Simulation summary

DFT (PBEsol) gives TaMoC2 in P4/mmm an enthalpy of formation of -0.3 eV atom⁻¹.

DFT (PBE) predicts that WAsO4 in I41/a (remark: doubtful: it includes the strain energy of another functional's geometry) has an enthalpy of formation of -1.4 eV atom⁻¹.

DFT (PBE) predicts that rock-salt MgSe in Fm-3m has an enthalpy of formation of -1.3 eV atom⁻¹. Experimentally, it has a formation enthalpy of -272 kJ/mol (NaCl type (B1), 298 K).

DFT (PBEsol) predicts that TiTaSi4 in Amm2 has an enthalpy of formation of -0.5 eV atom⁻¹.

r²SCAN+rVV10 predicts that Zn2CdPbO4 in P4mm (remark: doubtful: it includes the strain energy of another functional's geometry) has an enthalpy of formation of -1.1 eV atom⁻¹.

DFT (LDA) predicts that ordered KBr0.5I0.5 in P4/mmm has an enthalpy of formation of -2.1 eV atom⁻¹.

DFT (PBE) predicts that Ba2TiRuO6 in Fm-3m has an enthalpy of formation of -2.4 eV atom⁻¹.

DFT (PBEsol) predicts that NaAlSiO4 in P63 has an enthalpy of formation of -2.8 eV atom⁻¹. In experiments on NaAlSiO4 (phase not stated), the formation enthalpy is -2094.7 kJ/mol (298 K).

DFT (PBE) predicts that SnTaSe4 in P-3m1 (remark: doubtful: it includes the strain energy of another functional's geometry) has an enthalpy of formation of -0.4 eV atom⁻¹.

PET-OMat-S (machine-learned potential) gives Ni2InAs in Pmn21 an enthalpy of formation of -0.2 eV atom⁻¹.

PBEsol+D3(BJ) predicts that Mg3Hg3As2P in P-6 (remark: doubtful: it includes the strain energy of another functional's geometry) has an enthalpy of formation of -0.2 eV atom⁻¹.

revPBE gives Sr2SbVO6 in P4/mmm (remark: doubtful: it includes the strain energy of another functional's geometry) an enthalpy of formation of -2.1 eV atom⁻¹.

MACE-MPA-0 (machine-learned potential) gives Eu2MgO3 in Immm an enthalpy of formation of -2.7 eV atom⁻¹.

DFT (PBEsol) gives Cu4Zn4AsP3 in P-43m (remark: doubtful: it includes the strain energy of another functional's geometry) an enthalpy of formation of 0.0 eV atom⁻¹.

DFT (r2SCAN) gives PtNiGeSi in P21/m (remark: doubtful: it includes the strain energy of another functional's geometry) an enthalpy of formation of -0.5 eV atom⁻¹.

PBE+D3(BJ) gives ordered SnS1.5Se0.5 in P3m1 an enthalpy of formation of -0.5 eV atom⁻¹.